Simulation summary

EAM (force field) gives monoclinic NiPdTi2 (space group Pm, #6) (remark: doubtful) a lowest q = 0 optical phonon frequency ν_opt (minus sign if imaginary) of 83.42 cm⁻¹. rev-vdW-DF2 gives monoclinic LiH3NCl (space group P2_1, #4) a lowest q = 0 optical phonon frequency ν_opt (minus sign if imaginary) of 65.47 cm⁻¹. MACE-MPA-0 (machine-learned potential) predicts that tetragonal CaTiO3 (uniaxial [110] strain of -0.75%) has a lowest q = 0 optical phonon frequency ν_opt (minus sign if imaginary) of -114.2 cm⁻¹. MACE-MPA-0 (machine-learned potential) gives tetragonal PbGeAs2 (space group I-42d, #122) (remark: doubtful: it relaxed to a cell whose proportions differ from the given one's by over 8%) a lowest q = 0 optical phonon frequency ν_opt (minus sign if imaginary) of 31.08 cm⁻¹. HSE06+D3(BJ) predicts that orthorhombic C4H6I2N2Zn (space group Cmcm, #63) (P = 2 GPa) has a lowest q = 0 optical phonon frequency ν_opt (minus sign if imaginary) of -236.2 cm⁻¹. HSE06 hybrid DFT predicts that tetragonal LaMnAl6 (space group P4/mmm, #123) (remark: doubtful) has a lowest q = 0 optical phonon frequency ν_opt (minus sign if imaginary) of 76.34 cm⁻¹. MACE-MPA-0 (machine-learned potential) predicts that rhombohedral Fe2Co2Pd3 (space group R3m, #160) has a lowest q = 0 optical phonon frequency ν_opt (minus sign if imaginary) of 49.10 cm⁻¹. PET-MAD-S 1.6+D3(BJ) (machine-learned potential) gives triclinic C14H14N4O6 (space group P-1, #2) (uniaxial [100] strain of +3%) a lowest q = 0 optical phonon frequency ν_opt (minus sign if imaginary) of 47.70 cm⁻¹. DFT (PBEsol) predicts that tetragonal CsRb2TcO4 (space group I-42m, #121) has a lowest q = 0 optical phonon frequency ν_opt (minus sign if imaginary) of 44.57 cm⁻¹. DFT-LDA predicts that Au2LiSb (space group P4/mmm) (remark: doubtful: it relaxed to a cell whose proportions differ from the given one's by over 8%) has a lowest q = 0 optical phonon frequency ν_opt (minus sign if imaginary) of 63.51 cm⁻¹. MACE-MPA-0 (machine-learned potential) gives Bi2RuAlO6 (space group R-3) a lowest q = 0 optical phonon frequency ν_opt (minus sign if imaginary) of 87.36 cm⁻¹. r2SCAN meta-GGA predicts that B2 WMo (under biaxial strain of +2% in the (001) plane, other dimensions fixed) has a lowest q = 0 optical phonon frequency ν_opt (minus sign if imaginary) of 168.5 cm⁻¹. r2SCAN+D3(BJ) gives C6H8N2 (space group P21/c) (at 3 GPa) a lowest q = 0 optical phonon frequency ν_opt (minus sign if imaginary) of 89.04 cm⁻¹. PET-OMat-S (machine-learned potential) gives tetragonal Re2Co2Pd2GaAl (space group P-4m2, #115) a lowest q = 0 optical phonon frequency ν_opt (minus sign if imaginary) of 75.14 cm⁻¹. DFT (PBEsol) predicts that rhombohedral RbNa2Li3P2 (space group R-3m, #166) has a lowest q = 0 optical phonon frequency ν_opt (minus sign if imaginary) of -74.89 cm⁻¹. EAM (force field) gives Ti2Co2Al (space group Immm) (remark: doubtful: it relaxed to a cell whose proportions differ from the given one's by over 8%) a lowest q = 0 optical phonon frequency ν_opt (minus sign if imaginary) of -70.34 cm⁻¹. SevenNet-l3i5 (machine-learned potential) gives rhombohedral Ga7AlP4As4 (space group R3m, #160) a lowest q = 0 optical phonon frequency ν_opt (minus sign if imaginary) of 31.34 cm⁻¹. DFT (PBEsol) gives orthorhombic LuGe3 (space group Cmcm, #63) a lowest q = 0 optical phonon frequency ν_opt (minus sign if imaginary) of 60.98 cm⁻¹. DFT (PBEsol) predicts that orthorhombic CaMoN2 (space group Pmmn, #59) has a lowest q = 0 optical phonon frequency ν_opt (minus sign if imaginary) of 107.6 cm⁻¹. PET-OMat-S (machine-learned potential) gives tetragonal MnFe8Co3Ni4 (space group P4mm, #99) a lowest q = 0 optical phonon frequency ν_opt (minus sign if imaginary) of 39.81 cm⁻¹. PET-OMat-S (machine-learned potential) gives Hf4Ga2S (space group C2/m) a lowest q = 0 optical phonon frequency ν_opt (minus sign if imaginary) of 71.98 cm⁻¹. EAM (force field) gives FePd2Ni5 (space group I4/mmm) a lowest q = 0 optical phonon frequency ν_opt (minus sign if imaginary) of 113.9 cm⁻¹. DFT (PBEsol) gives Nb5Ta (space group P-62m) a lowest q = 0 optical phonon frequency ν_opt (minus sign if imaginary) of -75.60 cm⁻¹. DFT (PBEsol) predicts that hexagonal Sb3Se4 (space group P6_3/m, #176) has a lowest q = 0 optical phonon frequency ν_opt (minus sign if imaginary) of -61.96 cm⁻¹.